DFT results

Compound & Symmetry & Case & observed & Method & Remark & Result \\
\hline
BaAu3In & I4mm & - & - & r2SCAN meta-GGA & - & formation energy from the elements -0.59 eV atom⁻¹ \\
TeOCl$_{2}$ & Pca2$_{1}$, No. 29 & - & - & rVV10 & - & computed band gap 2.40 eV \\
LiZn$_{2}$InO$_{4}$ & I-42m, No. 121 & - & - & DFT (PBEsol) & - & bulk modulus 103 GPa \\
Ba2BN2Br & R-3m & - & - & SG4 & - & formation energy from the elements -1.37 eV atom⁻¹ \\
15R-zinc monosulfide & - & (0001) plane strained biaxially by -0.8% & unstrained ZnS (15R, R3m): a = 3.82, c = 46.8 Å (hexagonal axes); unstrained ZnS (phase not stated): density 4.079 g/cm³ (300 K) & r2SCAN meta-GGA & - & unit-cell parameter a 3.777 Å; cell parameter along the c axis 47.03 Å; calculated density 4.178 g/cm^3; mean NN distance 2.323 Å; shortest S–X distance (X in the first shell) 2.322 Å; distance from S to its farthest first-shell neighbor 2.334 Å \\
BaAl$_{2}$Se$_{4}$ & Ama2, No. 40 & - & - & r2SCAN meta-GGA & doubtful: two programs disagree under PBEsol & m$_{e}$* 0.79 m₀ \\
PtNi$_{4}$ & I4/m, No. 87 & - & - & DFT (PBEsol) & - & average DOS within approximately ±0.4 eV of the Fermi level 1.470 states/eV per atom; spin polarization P close to the Fermi level -55.77 %; maximum local spin moment 0.672 Bohr magnetons \\
Mg$_{6}$ZnGa & Pm-3, No. 200 & - & - & MS-PBEl & - & computed band gap 0.00 eV \\
NbFe$_{4}$Pd & F-43m, No. 216 & - & - & HSE06 hybrid DFT & without LO-TO splitting & highest phonon wavenumber at q = 0 (without LO–TO splitting) 340 cm⁻¹ \\
CdSb$_{2}$ & Pna2$_{1}$, No. 33 & - & - & rSCAN & - & formation energy from the elements -0.07 eV atom⁻¹ \\
LiAgGa$_{2}$Se$_{4}$ & I-4, No. 82 & - & - & MACE-MPA-0+D3(BJ) (machine-learned potential) & - & formation energy from the elements -0.68 eV atom⁻¹ \\
RbBaSb & F-43m, No. 216 & - & - & DFT (PBEsol) & - & Hill-averaged Poisson ratio 0.315; polycrystalline longitudinal sound velocity 2.763 km s⁻¹; transverse sound velocity v$_{t}$ of the polycrystalline aggregate 1.436 km s⁻¹; elastic Debye temperature θ$_{D}$ 132.3 K \\
Ta2V3Mn & R-3m & - & - & BEEF-vdW & - & average DOS within approximately ±0.2 eV of the Fermi level 0.477 states/eV per atom \\
BaCu$_{4}$As$_{2}$ & Cmmm, No. 65 & (100)-plane biaxial strain: +2.4%, cell clamped out of plane & - & r2SCAN meta-GGA & - & wavenumber of the lowest-lying optical phonon at the Brillouin zone centre (negative if imaginary) 30.27 cm⁻¹ \\
Rb$_{2}$AuH$_{5}$ & I4mm, No. 107 & (001)-plane biaxial strain: +3.6%, cell clamped out of plane & - & DFT (PBEsol) & without LO-TO splitting & highest phonon wavenumber at q = 0 (without LO–TO splitting) 2026 cm⁻¹ \\
CaMgGa$_{2}$ & Fm-3m, No. 225 & - & - & DFT-LDA & doubtful: it includes the strain energy of another functional's geometry & formation energy from the elements -0.36 eV atom⁻¹ \\
Ba$_{4}$Y$_{3}$LuO$_{10}$ & Cm, No. 8 & (010)-plane biaxial strain: -3%, cell clamped out of plane & - & HSE06 hybrid DFT & - & computed E$_{g}$^dir 4.133 eV \\
Ti$_{2}$Ru$_{4}$IrAl$_{3}$ & P4mm, No. 99 & - & - & DFT (PBEsol) & - & formation energy from the elements -0.79 eV atom⁻¹ \\
La$_{3}$Ga & I4/mmm, No. 139 & - & - & HSE06 hybrid DFT & doubtful: it includes the strain energy of another functional's geometry & formation energy from the elements -0.24 eV atom⁻¹ \\
silicon ditelluride & Ibam, No. 72 & - & - & optPBE-vdW & - & formation energy from the elements 0.00 eV atom⁻¹ \\
La$_{4}$Pt$_{4}$Bi$_{3}$Sb & Imm2, No. 44 & - & - & r2SCAN meta-GGA & - & calculated density 10.89 g/cm^3; mean NN distance 2.908 Å; unit-cell parameter a 4.668 Å; cell length b 16.69 Å; cell parameter along the c axis 8.156 Å; mean Bi-site bond distance (CN = 3) 2.730 Å \\
RuIrGa$_{2}$ & Fm-3m, No. 225 & - & - & WC & - & computed band gap 0.00 eV \\
InGa$_{3}$AlSb$_{5}$ & R3m, No. 160 & - & - & GAM & - & Voigt–Reuss–Hill shear modulus 25.07 GPa; Hill Young's modulus E$_{H}$ 61.51 GPa; elastic constant C$_{11}$ 74.07 GPa; elastic constant C$_{12}$ 21.30 GPa; elastic constant C$_{13}$ 16.71 GPa; elastic constant C$_{33}$ 80.31 GPa \\
ordered Sn$_{0.125}$Si$_{0.875}$ & P-4m2, No. 115 & same cell size and shape as GeSi$_{7}$ & - & r2SCAN meta-GGA & - & mean NN distance 2.345 Å; mean Sn-site bond distance (CN = 4) 2.493 Å \\